Simulation summary

When a (0001) surface slab of Mn3Ir (~8 Å thick, outermost Mn replaced by Al) is calculated with DFT (PBEsol), the electronic DOS in a window of about ±0.2 eV centered on the Fermi energy is 0.960 states/eV per atom. We ran rVV10 on TiSnSe4 [P2/m, no. 10] and found that its electronic DOS in a window of about ±0.2 eV centered on the Fermi energy is 0.345 states/eV per atom.